formula; symmetry; case; functional; remark; result
amorphous Ga-Zn oxide (Ga:Zn = 5:1); -; "Ga atom (bonded to 5 O; to 4 O without the defect; 3.97 Å from the defect) at an O vacancy (charge 0; the missing O was bonded to 3 Ga; nearest metals Ga at 1.6 Å, Ga at 1.7 Å, Ga at 2.3 Å, Ga at 3.2 Å and Ga at 3.3 Å)"; r²SCAN; "not checked against measurements; a learned potential made the glass; includes a lasting rearrangement of the glass; with the core hole its sign may differ"; "Ga 1s BE shift (initial state only) vs. mean Ga BE of the defect-free film 0.16 eV; ΔE_B(Ga 1s, initial state) with respect to the same site in the defect-free cell -0.01 eV"
CuAu-type InGaAs2; -; In_As defect, chemically ordered alloy, most stable configuration at every charge state; DD-r²SCAN; not checked against measurements; "relaxation volume in charge state 0 10.7 Å³; rate of change of formation energy with (001) in-plane biaxial tensile strain at charge 0 44 meV/%; formation energy change per unit tensile strain under uniaxial stress along [100] (tetragonal axes), lowest value over orientations, q = 0 -74 meV/%; maximum strain derivative of the defect formation energy over orientations, uniaxial tension along [100] of the tetragonal cell, charge state 0 117 meV/%"
β-phase Si3N4(0001) (areal densities: OH 6.0 nm⁻², NH 6.0 nm⁻²); -; ordered monolayer of the silanetriol C12H25F3O3Si (O-H* + R-Si(OH)3 → O-Si(OH)2R* + H2O, R = 12,12,12-trifluorododecyl), grafting density 4 molecules/nm², 2 per simulation cell; optB88-vdW on rev-vdW-DF2 geometries; "this kind of calculation missed its lab check; such changes were mostly too negative; the silanes aren't cross-linked"; work function shift ΔΦ on coating (vacuum-level step, excluding band bending) 0.66 eV
solid Lu(C2H12B2N)3(thf) (C2H12B2N has SMILES [BH3-][N+]([BH3-])(C)C); -; P21/c phase, molecular solid, 4 formula units in each primitive cell; r²SCAN-D4//rev-vdW-DF2; the same calculation in rev-vdW-DF2 missed its lab check on differences between like compounds; sublimation enthalpy ΔH_sub at 298 K 129.0 kJ/mol
initially bare amorphous HfO2, with O replaced by 2 Br at 0.8 per nm²; -; recoil ejection of HfBr from the surface, HfBr incl. shared ligands, outward surface-normal kick, 5 Hf-O, 1 Br-Hf surface bonds, Hf 1.65 Å below the top atom, 1.19 nm² cell, 0 K; RPBE on r²SCAN geometries; "not checked against measurements; a learned potential made the glass"; energy to remove a neutral HfBr fragment to infinity without any relaxation 18.13 eV
HfO2/SiO2 on strained Si0.75Ge0.25(001) lattice-matched in plane to Si; -; "Si atom (bonded to 1 H at 1.50 Å, 2 Si at 2.34 to 2.35 Å and 1 Ge at 2.40 Å; bonded to the added H; 1.5 Å into the Si0.75Ge0.25 from the Si0.75Ge0.25/SiO2 interface at the channel's upper face) at a Si vacancy with added 3 H (charge -1; 3.2 Å into the Si0.75Ge0.25 from the Si0.75Ge0.25/SiO2 interface at the channel's upper face) in a stack"; PBEsol ΔSCF on HSE06 geometries; "atoms' shifts narrowly missed their lab check; one small model of the interface; the alloy is an ordered stand-in; the frozen core made Si's shifts 12% too large in test molecules"; "Si 2p binding energy shift with respect to the same atom without the defect -0.45 eV; initial-state term of ΔE_B(Si 2p) relative to the same atom in the defect-free model -0.62 eV; final-state term of ΔE_B(Si 2p) relative to the same atom in the defect-free model 0.17 eV"
amorphous indium zinc oxide with an atomic In:Zn ratio of 1:1; -; "Zn atom (bonded to 5 O; to 4 O without the defect; 3.30 Å from the defect) at interstitial H (charge -1; as a hydroxyl; nearest metals Zn at 2.3 Å, In at 2.5 Å, Zn at 2.5 Å, Zn at 2.7 Å and In at 3.0 Å)"; LAK on r²SCAN geometries; "such values missed their lab check; a learned potential made the glass; it may ionize in a larger cell; metals trap two of the electrons, and in HSE06 such forms are almost never as stable as charge +1; includes a lasting rearrangement of the glass"; ⁶⁷Zn NMR quadrupolar coupling parameter C_Q -19.5 MHz
breaking of the Si-C bond of SiF3-CH=CH2 by the OH⁻ anion in aqueous solution (cluster model of an as-deposited or plasma-exposed low-k film); -; 3 extra explicit H2O, [etchant] = 1 M, associative pathway; DLPNO-CCSD(T)/CBS//B3LYP-D4 plus ωB97M-V/SMD solvation; this method missed its lab check; "Gibbs free energy barrier at 25 °C (largest rise from the reactants or any preceding minimum) 138.5 kJ/mol; per-bond log10 TST rate (rate in s⁻¹) for 1 M etchant at T = 25 °C -11.5"
AlN(10-10), with one NH2 on each top Al and one H on each top N; -; Zr atom (bonded to 4 Cl, and to 2 N of the surface) of intact adsorbed ZrCl4, coverage 1.08 per nm²; PBEsol ΔSCF on r²SCAN+rVV10 geometries; "not checked against measurements; less sure for a transition metal in a compound"; shift in Zr 3d5/2 core ionisation energy relative to zirconium attached to 4 Cl in ZrCl4 gas -3.22 eV
diamond cubic Si; Fd-3m; Sb on Si's site next to interstitial Si, in its lowest form at each charge; DD-r²SCAN; -; "lowest eigenvalue of the elastic dipole tensor in charge state 0 (positive for lattice expansion) 6.3 eV; middle principal value of the elastic dipole tensor P_ij at q = 0 (positive = expands the crystal) 9.0 eV; highest principal component of the elastic dipole tensor, P_max (charge state 0, positive for expansion of the host) 30.0 eV"
(2×1)-reconstructed Ge(100) carrying one Cl on every dimer atom; -; etch step (*Ge)2(*GeCl)GeCl + F(g) → (*Ge)2GeClF + *GeCl• (F• breaking the Ge-Ge dimer bond), periodic surface cell, 1.28 nm² in area; RPBE//r²SCAN+rVV10; "r2SCAN+rVV10 missed its lab check on barriers; a barrierless path may exist; a lower path may exist; any barrier to the etchant's arrival is left out; its electronic state is in doubt; semilocal DFT tends to lower or remove radicals' barriers; the saddle covers only a later part of the step"; "activation energy referenced to the starting configuration of the path 0.35 eV; transition-state energy vs. reactants at infinite separation -2.40 eV"
orthorhombic dinickel silicide (Ni2Si); Pnma, No. 62; Ni_i defect; r²SCAN + transition-state theory with r²SCAN vibrations; this method missed its lab check on diffusion in compounds; log10 of the defect diffusion coefficient along the b axis in cm²/s at 300 °C -4.7
reaction AlH3(N(CH3)3)* → AlH3* + N(CH3)3* on Al/Ir-terminated IrAl(110) precovered with 6.8 Cl per nm²; -; slab area 1.02 × 10⁻¹⁴ cm² per cell; RPBE//rev-vdW-DF2; any barrier to entering the layer is left out; E_TS − E(gas-phase reactant) -1.50 eV
amorphous gallium zinc oxide with an atomic Ga:Zn ratio of 1:5; -; "Ga atom (bonded to 4 O; 3.71 Å from the defect) at interstitial H (charge -1; as a hydroxyl; nearest metals Zn at 2.5 Å, Zn at 2.5 Å, Zn at 2.8 Å, Zn at 2.9 Å and Ga at 3.0 Å)"; LAK on r²SCAN geometries; "such values missed their lab check; a learned potential made the glass; metals trap two of the electrons, and in HSE06 such forms are almost never as stable as charge +1; includes a lasting rearrangement of the glass"; NQCC C_Q for Ga-71 -14.3 MHz
fluorinated bixbyite In2O3(111), with 3.4 F per nm²; -; "ligand transfer F* + Al(CH3)3 → CH3* + AlF(CH3)2, which hands CH3 to a top In atom (originally bonded to 3 O and 3 F; already with 1 CH3 in place of as many F), 1.78 nm² cell"; HSE06-D3(BJ)//r²SCAN+rVV10; "r2SCAN+rVV10 missed its lab check on barriers; a higher saddle may lie on the way; other bonds change too; the barrier may be largely the molecule's release from another site; the reagent may bind far more strongly at the surface's O"; "E_a from the adsorbed state 1.31 eV; largest cumulative energy rise from any state to a later one on the reaction and desorption pathway 2.59 eV"
neutral hydrolysis of the Si-O bond of Si(C6H5)(OH)2-OSiH3 in water (cluster model of a low-k film or silane monolayer); -; extra explicit H2O: 3, medium: pure water, mechanism: associative; PBE0-D3(BJ)/SMD//B3LYP-D4; this method missed its lab check; "free energy of the pre-reaction complex with respect to the isolated reactants at 25 °C 1.9 kJ/mol; ΔG of TS1 for Si-O bond formation at 25 °C with respect to the separate reactants 53.8 kJ/mol; Gibbs energy change from the separated reactants to the first intermediate (adduct) at 25 °C 51.0 kJ/mol; ΔG of TS2 vs. separated reactants (H transfer, 25 °C) 82.0 kJ/mol; Gibbs free energy of the second intermediate (adduct) relative to the separated reactants at 25 °C 83.2 kJ/mol; G_rel of the product complex (25 °C, reference: infinitely separated reactants) 19.9 kJ/mol"
bixbyite yttrium sesquioxide; -; V_Y defect, on Y bonded to 6 O at 2.28 Å on average, magnetization 0 μB per cell at charge -1 and 1 μB per cell at charge -2, not the lowest-energy form at charge -1; HSE06; "one charge is never the lowest (negative U); a lower electronic state was found; one charge would lose its carrier to a band; the host itself traps this carrier about as well"; "(−1/−2) charge transition level above the VBM -0.08 eV; (−1/−2) charge transition level below the CBM 5.74 eV"
monoclinic gallium sesquioxide; -; Li_Ga–In_Ga pair, q = -1, S = 1/2, 4-fold and 6-fold coordinated Ga sites with mean O–Ga distances of 1.84 and 2.00 Å, approximate C1 symmetry; DD-PBE0 on HSE06 geometries; -; "sum of Ga atomic spin populations -0.01 electrons; sum of In atomic spin populations 0.00 electrons; sum of Li atomic spin populations 0.00 electrons; sum of O atomic spin populations 1.02 electrons"
(110) face of bare tantalum; -; ordered monolayer of the carboxylic acid C5H10O2 (R-COOH → RCOO* + ½ H2, R = butyl), grafting density 3.72 molecules/nm², 2 per simulation cell; BEEF-vdW on rev-vdW-DF2 geometries; "not checked against measurements; a carboxylate has bent over, and binds through its carbon too"; reaction energy per molecule relative to the uncoated surface and gas-phase molecules (negative = favorable) -3.17 eV
wurtzite zinc monoxide; -; Co_Zn defect, charge state 0, 3 unpaired spins, isotropic average; PBEsol (partly with r²SCAN force constants) + T-matrix and Boltzmann transport; "the same calculation in r2SCAN missed its lab check; leaves out scattering by the defect's spin or reorientation; the change in the bonds probably reaches beyond the atoms calculated; sensitive to a small gap between the defect's levels"; "lattice thermal conductivity (LTC) with 1 × 10^17 defects/cm^3 at room temperature 46.4 W m⁻¹ K⁻¹; κ_lat(300 K) at a defect concentration of 1×10¹⁸ cm⁻³ 46.4 W m⁻¹ K⁻¹; κ_L at room temperature with 1 × 10¹⁹ defects/cm³ 46.2 W m⁻¹ K⁻¹; phonon thermal conductivity at room temperature and a defect density of 1 × 10²⁰ cm⁻³ 45.0 W m⁻¹ K⁻¹; lattice thermal conductivity κ_L (300 K, 1e21 defects/cm³) 36.9 W m⁻¹ K⁻¹"
clean (111) surface of platinum; -; "C atom (in C2H5; bonded to 2 H and C, and to Pt of the surface; one of 2 alike) of the adsorbed product of the step ZnEt* → Zn* + Et* (earlier: ZnEt2 dissociates at its bond to Et), surface concentration Γ = 0.94 nm⁻²"; r²SCAN ΔSCF on r²SCAN+rVV10 geometries; "not checked against measurements; the program warned about the relaxation's electronic state; the product may have lower forms"; "C 1s core-level shift vs. C bonded to 3 H and C in gaseous DEZ (adsorbate-free surface work function added) -1.36 eV; initial-state part of the C 1s shift (relative to C bonded to 3 H and C in gaseous ZnEt2, after adding the adsorbate-free surface's work function) 2.02 eV; final-state (screening) part of the C 1s shift (relative to C bonded to 3 H and C in gaseous ZnEt2, after adding the adsorbate-free surface's work function) -3.38 eV"
[Ag(C3H3O4)(H2O)2](aq); -; "distorted T-shaped, singlet, ligand bound by 1 carboxyl O, protonated at carboxyl O; ligand, in any protonation state: malonate"; ωB97M-V/SMD//B3LYP-D4 with no outer waters; -; "IAO partial charge of Ag 0.74 e; total IAO charge on the malonate ligand -0.86 e; mean q_IAO per H₂O ligand 0.06 e; highest IAO charge on any H atom 0.432 e"
loss of one H atom from adsorbed NH2 to the surface, forming NH* and H*, on Al-terminated NiAl(100); -; -; r²SCAN+rVV10//rev-vdW-DF2; the same calculation in rev-vdW-DF2 missed its lab check; activation barrier relative to the adsorbed reactant 1.42 eV
cubic gallium monophosphide; -; P_Ga defect, μ_tot(q = 0) = 0 μB, μ_tot(q = -1) = 1 μB; HSE06 + one-dimensional multiphonon theory; such values missed their lab check badly, and real capture can be far faster; "direct nonradiative multiphonon electron capture cross section at room temperature, initial charge state 0 3.8e-14 cm²; direct nonradiative multiphonon electron capture cross section at T = 150 K, initial charge state 0 6.9e-14 cm²; direct nonradiative multiphonon electron capture cross section at T = 450 K, initial charge state 0 2.6e-14 cm²; nonradiative electron capture coefficient at room temperature, direct multiphonon emission, for a center initially in charge state 0 7.2e-07 cm³/s; E_σ for electron capture near 300 K, initial charge state q = 0 -0.02 eV"
the gas-phase abstraction Ta(CH3)3Cl2 + Br → Ta(CH2)(CH3)2Cl2 + HBr; -; -; transition-state theory with Eckart tunneling on ωB97M-V//ωB97X-D3(BJ); not checked against measurements; "log10 of the per-collision reaction probability at 100 °C in the high-pressure limit -8.2; log10 of the per-collision reaction probability at 200 °C in the high-pressure limit -6.8; log10 of the per-collision reaction probability at 300 °C in the high-pressure limit -5.9; log10 of the per-collision reaction probability at 400 °C in the high-pressure limit -5.2"
reaction Ir(cod)(Cp)* → Ir(Cp)* + cod* on Ir(111) precovered with 5.6 CO per nm²; -; 1.61 nm² cell, cod: 1,5-cyclooctadiene; optB88-vdW//rev-vdW-DF2; "the same calculation in rev-vdW-DF2 missed its lab check on clean surfaces' barriers; the barrier may be too high, as the path starts above the reactants' lowest state; DFT didn't follow the whole path"; "activation barrier relative to the adsorbed reactant 2.04 eV; E_TS − E(gas-phase reactant) 0.73 eV"
In0.5Ga0.5P(001)-(2×2):H; -; "band of the rock of PH2 bonded to P (one mode per cell) at the reacting site after the step PH3(g) + H* → PH2* + H2(g) (at a surface P atom; with one H on each dimer), computational cell 1.3 nm² in area"; r²SCAN+rVV10; "not checked against measurements; the product may have lower forms"; out-of-plane IR intensity per cell 0.0 km/mol
α-quartz SiO2(0001) with 9.7 F per nm², after adsorbing 1.4 HF per nm²; -; removal of one surface atom as H2O(g), 1.44 nm² cell; RPBE//r²SCAN+rVV10; "not checked against measurements; a rebuilt layer, which a real surface needn't reach; an upper bound"; E_removal (easiest site found, any ligands from the surface) 0.00 eV
amorphous gallium zinc oxide with an atomic Ga:Zn ratio of 1:2; -; "O atom (bonded to 2 Ga and 2 Zn; 3.12 Å from the defect) at an O vacancy with one H 2.6 Å away (charge -1; as H on metal; the missing O was bonded to 4 Zn; the metals nearest to the vacant site are Zn at 1.5 Å, Zn at 1.6 Å, Zn at 1.8 Å, Zn at 2.1 Å and Zn at 3.5 Å)"; r²SCAN; "not checked against measurements; a learned potential made the glass; metals trap two of the electrons, and in HSE06 such forms are almost never as stable as charge +1; without the cell's charged background, about 0.2 eV higher per unit of positive charge; with the core hole its sign may differ"; "O 1s BE shift (initial state only) vs. mean O BE of the defect-free film -0.13 eV; ΔE_B(O 1s, initial state) with respect to the same site in the defect-free cell -0.15 eV"
aqueous [TeO(C3H3O4)2(OH)3]⁻; -; "octahedral, singlet, ligand bound by 2 carboxyl O, protonated at carboxyl O ×2; ligand, in any protonation state: malonate"; B3LYP-D4/C-PCM with no outer waters; -; "d(O–H) of the most positively charged hydrogen 0.977 angstrom; ZPE correction 468.2 kJ/mol; number of atoms coordinated to Te 6"
non-crystalline ZnSnO3; -; reaction Zn-O + NH3 → Zn-NH2 + H-O of one molecule with one Zn-O bond, at one 1.96 Å bond picked for a low product, with the attacked Zn bonded to 4 O, and the leaving O to 3 Zn and 1 Sn at angles of 98°, 109° and 148° to the bond; PBE0-D3(BJ) on r²SCAN+rVV10 geometries; "barely checked against measurements; a learned potential made the glass; other bonds change too; probably about 0.2 eV too low, to judge by coupled cluster on molecules; the search is unsure in glasses with a metal; includes the molecule's move from another atom, where it may react more easily; the attacked bond doesn't fully break"; reaction barrier measured from the molecule's most stable state beside the bond 1.14 eV
clean (100) surface of copper; -; "N atom (in NH2; bonded to 2 H, and to 2 Cu of the surface) of the adsorbed product of the step NH3 → NH2* + H* (NH3 dissociates at a bond to H), surface concentration Γ = 0.99 nm⁻²"; r²SCAN ΔSCF on r²SCAN+rVV10 geometries; the product may have lower forms; N 1s binding energy (referenced to the Fermi level, calibrated to one measured line) 397.55 eV